We ran r2SCAN+rVV10 on an isolated Mo adatom on Ta(110) whose top layer contains Pd at a fraction of 1/4 (remark: the added element's arrangement is assumed) and found that its energy change on swapping places with a surface atom is -1.364 eV.
When a Co adatom on Cu(100) is calculated with r2SCAN+rVV10, the energy change on swapping places with a surface atom is -0.214 eV.